Simulation summary

According to PBE0@PBE, triclinic SiGe₃N₄O₂ (#1) (+1.6% axial strain in the [010] direction) has a calculated smallest direct gap of 5.251 eV. At the GW (G0W0@PBE) level, tetragonal tin silicide SnSi₃ (#115) (+2.25% axial strain in the [110] direction) shows a calculated smallest direct gap of 0.753 eV.